Calculated properties

1. hcp Al (space group P63/mmc), (11-20) surface, 9.9 Å film: DFT (LDA) surface formation energy 1.13 J m⁻²; vs experimental value: Al (Fm-3m): mean surface energy 1.14 J/m² (in ultra high vacuum or helium)
2. FeCo2, thin (0001)-oriented layer, about 12 Å thick ({111} on the underlying cubic axes), with Pt for the outermost Co: DFT (PBEsol) maximum local spin moment 2.621 μ_B
3. In5GaAl2P8 (space group Fmm2, no. 42): revPBE+D3(BJ) me* 0.13 m_0
4. K2HfCl6 (space group Fm-3m, no. 225): DFT (LDA) average electronic part of the relative permittivity 2.880, direction-averaged n(0) 1.697, Δn (ne − no) 0.000
5. FeCu (space group P4/mmm, no. 123): DFT (PBEsol) bulk modulus B 170 GPa
6. Co3Ni5Ge5Si3 (space group Pm, no. 6): SevenNet-0 (machine-learned potential) θD from the mean sound velocity 322.8 K
7. In2SeS (space group Pmn21), (100) surface, 8.2 Å film: SCAN electron affinity 4.43 eV
8. L21 VCo2Si, (110) face, 8.0 Å film: RPBE N(E) within ~0.2 eV of EF 0.741 states/eV per atom, DOS spin polarization near EF 46.17 %, maximum local spin moment 0.932 μ_B
9. cubic Cs2SnBr6, neutral Br monovacancy, 36-atom cell, from the pure elements: DFT (PBEsol) formation enthalpy 1.59 eV
10. Zn6S5Te (space group P3m1, no. 156), Al substitutional on Zn (site 2 of 6), 1 in 18: DFT (PBE) a-axis lattice constant 3.961 Å, unit-cell edge length c 19.43 Å, ⟨d⟩ from the doped site to its 4 NNs 2.325 Å, volume change per atom 1.477 %
11. MnTiSb2 (space group P-3m1, no. 164): DFT (PBE) N(E) within ~0.2 eV of EF 0.740 states/eV per atom, mean magnitude of the group velocity on the Fermi surface 3.387 10⁵ m/s, DOS spin polarization near EF 12.25 %, maximum local spin moment 3.317 μ_B
12. ordered Zn0.5Cd0.5O, thin (110)-oriented layer, about 9 Å thick ({100} on the underlying cubic axes), with Mn for the outermost Cd: HSE03 (remark: doubtful: this k-mesh is coarse for a metal) workfunction 4.41 eV
13. MnP-type NiSi (space group Pnma, no. 62), (001) face, 14.1 Å film: DFT (PBE) N(E) within ~0.2 eV of EF 0.431 states/eV per atom
14. Y3LuAl2O9 (space group P31m): MACE-MPA-0 (machine-learned potential) ΔEf -3.40 eV per atom
15. Ca2HfZrS6 (space group R3, no. 146), neutral Zr self-interstitial, 30-atom cell, from the pure elements: DFT (r2SCAN) (remark: doubtful: it includes the strain energy of another functional's geometry) formation enthalpy -1.10 eV
16. ordered Hf0.25Zr0.75O2 (space group I-42m, no. 121), Nb substitutional on Zr (site 1 of 2), 1 in 12: DFT (r2SCAN) a-axis lattice constant 5.082 Å, unit-cell edge length c 10.43 Å, ⟨d⟩ from the doped site to its 4 NNs 2.004 Å, volume change per atom -0.274 %